First-principles data

| compound | space group | functional | result |
|---|---|---|---|
| Na<sub>2</sub>LaBiSeS<sub>3</sub> | No. 6 | GGA-PBEsol | orientationally averaged electronic relative permittivity ε<sub>r</sub>,∞ 6.926; mean long-wavelength refractive index 2.632 |
| Pt<sub>2</sub>Pd<sub>2</sub>Co<sub>3</sub>Ni | No. 12 | r²SCAN | volume per atom 13.3 Å³ per atom |